DFT results

Within r2SCAN, against HSE06's band edges, a H interstitial defect (Hᵢ) in tetragonal AgCuGaAlTe₄ (I4̄, no. 82) is found to have an EC − ED of 0.74 eV, an acceptor level above the VBM of 0.73 eV, a min(ET − EV, EC − ET) for the deepest defect level of 0.73 eV and a formation energy of interstitial H⁺ with the Fermi level at the valence band maximum of 1.23 eV. A Be-for-B substitution (Be_B) in orthorhombic SrB₅C₂N₂H₃ (Cmc2₁, no. 36) was studied in r2SCAN, against HSE06's band edges, where its EC − ED equals 1.40 eV, its acceptor level above the VBM equals 1.06 eV and its min(ET − EV, EC − ET) for the deepest defect level equals 1.06 eV. A Co-for-Ni substitution (Co_Ni) in monoclinic Zn₂Ni₃O₈ (C2/m, no. 12) was studied in r2SCAN, against HSE06's band edges, where its EC − ED equals 1.30 eV, its min(ET − EV, EC − ET) for the deepest defect level equals 1.02 eV, its acceptor level above the VBM equals 1.70 eV, its classical energy barrier to non-radiative capture at the defect equals 3.08 eV and its E_peak of the acceptor emission equals 1.18 eV. Within r2SCAN+rVV10, against HSE06's band edges, a H interstitial defect (Hᵢ) in trigonal Cu₂Ge₃Te₂I₄ (P3̄m1, no. 164) is found to have an EC − ED of 0.71 eV, an acceptor level above the VBM of 0.39 eV, a min(ET − EV, EC − ET) for the deepest defect level of 0.39 eV and a formation energy of interstitial H⁺ with the Fermi level at the valence band maximum of 1.18 eV. A H interstitial defect (Hᵢ) in trigonal KB₅C (P3₁, no. 144) was studied in r2SCAN+rVV10, against HSE06's band edges, where its EC − ED equals 0.29 eV, its acceptor level above the VBM equals 1.95 eV and its min(ET − EV, EC − ET) for the deepest defect level equals 0.29 eV. Within r2SCAN, against HSE06's band edges, a F interstitial defect (Fᵢ) in tetragonal AlGeAsO₆ (P4₂nm, no. 102) is found to have an EC − ED of 1.81 eV, an acceptor level above the VBM of 2.11 eV and a min(ET − EV, EC − ET) for the deepest defect level of 1.81 eV. Within r2SCAN, against HSE06's band edges, a C-for-N substitution (C_N) in orthorhombic Zn₂SnGeN₄ (Pmn2₁, no. 31) is found to have an EC − ED of 1.63 eV, a min(ET − EV, EC − ET) for the deepest defect level of 0.57 eV and an EA − EV of the dopant of 1.36 eV. C on N's site in Cs2(N3)I (I4/mmm) was studied in r2SCAN+rVV10, against HSE06's band edges, where its EC − ED equals 3.03 eV, its acceptor level above the VBM equals 2.32 eV and its min(ET − EV, EC − ET) for the deepest defect level equals 2.32 eV. A B-for-Si substitution (B_Si) in monoclinic BaGeSi₅N₈ (Cm, no. 8) was studied in r2SCAN, against HSE06's band edges, where its EC − ED equals 3.56 eV, its acceptor level above the VBM equals 1.63 eV and its min(ET − EV, EC − ET) for the deepest defect level equals 1.63 eV. Within r2SCAN, against HSE06's band edges, a F interstitial defect (Fᵢ) in orthorhombic BeGaAlO₄ (Imma, no. 74) is found to have an EC − ED of 4.37 eV, a min(ET − EV, EC − ET) for the deepest defect level of 2.43 eV and an acceptor level above the VBM of 2.43 eV. Within r2SCAN+rVV10, against HSE06's band edges, a H interstitial defect (Hᵢ) in tetragonal Be₂GeSiAs₄ (I4̄, no. 82) is found to have an EC − ED of 0.52 eV, an acceptor level above the VBM of 0.73 eV, a min(ET − EV, EC − ET) for the deepest defect level of 0.52 eV and a formation energy of interstitial H⁺ with the Fermi level at the valence band maximum of 1.44 eV. A Sb-for-Te substitution (Sb_Te) in tetragonal HgCdTe₂ (P4₂/m, no. 84) was studied in r2SCAN+rVV10, against HSE06's band edges, where its EC − ED equals 1.19 eV, its acceptor level above the VBM equals 0.93 eV, its min(ET − EV, EC − ET) for the deepest defect level equals 0.93 eV, its E_peak of the acceptor emission equals 0.71 eV and its classical energy barrier to non-radiative capture at the defect equals 0.37 eV. A Sb-for-Te substitution (Sb_Te) in tetragonal Mg₂ZnBeTe₄ (I4̄, no. 82) was studied in r2SCAN, against HSE06's band edges, where its EC − ED equals 2.67 eV, its EA − EV of the dopant equals 0.93 eV and its min(ET − EV, EC − ET) for the deepest defect level equals 0.93 eV. Within r2SCAN, against HSE06's band edges, a Co-for-Zn substitution (Co_Zn) in spinel ZnGa₂O₄ (Fd3̄m, no. 227) is found to have an EC − ED of 2.43 eV and a depth of the deepest Co level of 1.97 eV. Within r2SCAN, against HSE06's band edges, a H interstitial defect (Hᵢ) in tetragonal InGaAl₂Sb₄ (I4̄2m, no. 121) is found to have an EC − ED of 0.68 eV, an acceptor level above the VBM of 0.52 eV, a min(ET − EV, EC − ET) for the deepest defect level of 0.52 eV and a formation energy of interstitial H⁺ with the Fermi level at the valence band maximum of 1.42 eV. A H interstitial defect (Hᵢ) in I-Cu₂WS₄ was studied in r2SCAN+rVV10, against HSE06's band edges, where its EC − ED equals 1.07 eV, its acceptor level above the VBM equals 2.05 eV and its min(ET − EV, EC − ET) for the deepest defect level equals 1.07 eV. A Li interstitial defect (Liᵢ) in rhombohedral In₂Se₃ (R3m, no. 160) was studied in a hydrogen-like model (on r2SCAN+rVV10's band mass) (remark: a hydrogen-like estimate), where its EC − ED equals 0.01 eV and its min(ET − EV, EC − ET) for the deepest defect level equals 0.01 eV. Within r2SCAN+rVV10, against HSE06's band edges, a H interstitial defect (Hᵢ) in tetragonal CdZn₂BeTe₄ (I4̄2m, no. 121) is found to have an EC − ED of 1.60 eV, an acceptor level above the VBM of 0.92 eV, a min(ET − EV, EC − ET) for the deepest defect level of 0.92 eV and a formation energy of interstitial H⁺ with the Fermi level at the valence band maximum of 1.23 eV. Within r2SCAN+rVV10, against HSE06's band edges, a H interstitial defect (Hᵢ) in c-BAs is found to have an EC − ED of 1.20 eV, an acceptor level above the VBM of 1.04 eV, a min(ET − EV, EC − ET) for the deepest defect level of 0.78 eV and a formation energy of interstitial H⁺ with the Fermi level at the valence band maximum of 2.44 eV. Within r2SCAN+rVV10, against HSE06's band edges, a H interstitial defect (Hᵢ) in chalcopyrite CuGaS₂ is found to have an EC − ED of 0.98 eV, an acceptor level above the VBM of 1.21 eV and a min(ET − EV, EC − ET) for the deepest defect level of 0.98 eV. Cl on O's site in CaHf2SiO7 (Cmcm) was studied in r2SCAN, against HSE06's band edges, where its EC − ED equals 0.73 eV and its min(ET − EV, EC − ET) for the deepest defect level equals 0.73 eV. A C-for-N substitution (C_N) in tetragonal CsN₃ was studied in r2SCAN+rVV10, against HSE06's band edges, where its EC − ED equals 4.77 eV, its acceptor level above the VBM equals 2.20 eV, its min(ET − EV, EC − ET) for the deepest defect level equals 2.20 eV, its E_peak of the acceptor emission equals 2.58 eV and its classical energy barrier to non-radiative capture at the defect equals 2.53 eV. Interstitial H in Mg2SnTe2I2 (R-3m) was studied in r2SCAN+rVV10, against HSE06's band edges, where its EC − ED equals 0.73 eV, its acceptor level above the VBM equals 0.32 eV, its min(ET − EV, EC − ET) for the deepest defect level equals 0.32 eV and its formation energy of interstitial H⁺ with the Fermi level at the valence band maximum equals 1.65 eV. An As-for-Se substitution (As_Se) in orthorhombic Zn₃Ge₂Se₄S₃ (C222₁, no. 20) was studied in r2SCAN, against HSE06's band edges, where its EC − ED equals 2.18 eV, its acceptor level above the VBM equals 1.33 eV, its min(ET − EV, EC − ET) for the deepest defect level equals 1.33 eV, its photon energy ħω_max at the maximum of the defect emission band equals 0.92 eV and its classical energy barrier to non-radiative capture at the defect equals 0.38 eV.